First-principles data

a-InGaZnO (In:Ga:Zn = 1:3:2), Zn atom (bonded to 4 O; 2.81 Å from the defect) at an O vacancy with one H 2.6 Å away (charge -1; as H on metal; the missing O was bonded to 1 Ga and 3 Zn; the metals nearest to the vacant site are Ga at 1.5 Å, Zn at 1.7 Å, Zn at 1.8 Å, Zn at 3.0 Å and Ga at 3.3 Å) by LAK on r2SCAN geometries (remark: such values missed their lab check; a learned potential made the glass; metals trap two of the electrons, and in HSE06 such forms are almost never as stable as charge +1) => C_Q(⁶⁷Zn) 40.2 MHz
TiC (Fm$\bar{3}$m, #225), nitrogen trapped by the titanium vacancy by DFT (r2SCAN) (remark: not checked against measurements; the lowest interstitial has a host atom off its site, which may take a high barrier to reach; in the undisturbed crystal it would dissolve less, bind to vacancies much more strongly and perhaps move faster; the lone vacancy reconstructs, with host C displaced off the lattice sites) => log₁₀ c$_v$ for 50% N trapping at 100 °C (c$_v$ in vacancies per host atom) -45.4, log₁₀ c$_v$ for 50% N trapping at 400 °C (c$_v$ in vacancies per host atom) -24.8, log₁₀ c$_v$ for 50% N trapping at 800 °C (c$_v$ in vacancies per host atom) -15.3